GGA-PBEsol run on tetragonal TiAlN (space group #119), neutral vacant titanium site, supercell size: 30 atoms (remark: doubtful: the average over energy may be far from the value at the Fermi level itself, and can even change the other way) finished: mean density of states in a window of roughly ±0.4 eV centred on E_F = 0.526 states/eV per atom
GGA-PBEsol run on cubic Co₇Ga (space group #225), germanium-for-gallium substitution, 1 of 4 replaced finished: mean density of states in a window of roughly ±0.4 eV centred on E_F = 1.393 states/eV per atom, spin polarization near E_F = -53.42 %, largest on-site spin moment = 1.537 μB